First-principles data

orthorhombic SrCoHf2N4 (Cmcm); DFT (r2SCAN); mean atomic spin moment of cobalt including its induced spin density 2.54 μ_B
Sr<sub>6</sub>Au<sub>5</sub>P (Immm); DFT (r2SCAN); unscreened Drude plasma energy 3.18 eV; smallest principal Drude plasma energy ħω_p 2.56 eV; lowest plasmon excitation energy 9.76 eV; localised surface plasmon Q factor (−ε<sub>1</sub>/ε<sub>2</sub>) for 633 nm light 0.30; solar energy absorption of an opaque layer 48 %; daylight transmittance of a 10 nm film 45 %
RbLaMgBr6 (P-31c); r2SCAN+rVV10; Br 4p-band center vs. VBM (occupied states) -0.90 eV
TiP (P6<sub>3</sub>/mmc); DFT (r2SCAN); CIELAB lightness L* 73; CIE 1976 a* coordinate -4; yellowness (b*) 2; CIELAB chroma C* 5
CsBe2InF8 (C2/m); DFT (r2SCAN); Be–F nearest-neighbor distance 1.48 angstrom; In–F nearest-neighbor distance 2.07 angstrom; Cs–F nearest-neighbor distance 3.08 angstrom
Nb<sub>14</sub>AlSn (P4/mmm); DFT (r2SCAN); V<sub>zz</sub>(Al) -0.17 ×10²¹ V/m²; Al quadrupolar asymmetry parameter η<sub>Q</sub> 0.00; Al quadrupolar coupling constant C<sub>Q</sub> (absolute value) 0.598 MHz; highest Al NQR frequency 0.179 MHz; V<sub>zz</sub>(Sn) -0.05 ×10²¹ V/m²; Sn quadrupolar asymmetry parameter η<sub>Q</sub> 0.00
SeS<sub>2</sub> (P1); r2SCAN+rVV10; bulk modulus 10 GPa
ZrTiPd<sub>4</sub> (Cmcm); DFT (r2SCAN); volume-normalized absorption cross section of a small nanosphere in water (400–700 nm) 10 μm²/μm³; volume-normalized absorption cross section of a small nanosphere in water (700–1350 nm) 5.0 μm²/μm³
Nd<sub>4</sub>S<sub>3</sub>Br<sub>6</sub> (C2/c); r2SCAN+rVV10; shear modulus μ 18.3 GPa; elastic modulus (E) 49.0 GPa; Poisson's ratio 0.34; mass density 5.32 g/cm³; hydrostatic bulk modulus 51.2 GPa; universal anisotropic index 1.7 [experiment: density = 5.35 g/cm³ (single crystal, measured density)]
hexagonal Dy(OH)<sub>3</sub>; DFT (r2SCAN); electron density-of-states effective mass 0.58 m0; conduction-band effective DOS at room temperature 1.1e+19 per cm³; energy separation to the next conduction band 1.84 eV; effective mass of holes 1.3 m0; m*<sub>DOS</sub>,h 1.4 m0; 300 K effective density of valence-band states N<sub>V</sub> 4.2e+19 per cm³
MnPt<sub>2</sub>Zn<sub>2</sub> (Cmmm); DFT (r2SCAN); free-carrier plasma frequency 4.54 eV; rms Fermi velocity ⟨v_F²⟩^(1/2) 5.97 ×10⁵ m/s; resistivity–mean free path product (ρλ) 15.9 ×10⁻¹⁶ Ω m²; minimum plasma frequency 2.77 eV; max. plasma freq. 5.98 eV; resistivity × MFP along the best axis 9.78 ×10⁻¹⁶ Ω m²
trigonal CsHoMnCl6 (P312); r2SCAN+U+rVV10; μ_Mn (excl. 4f moments) 4.50 μ_B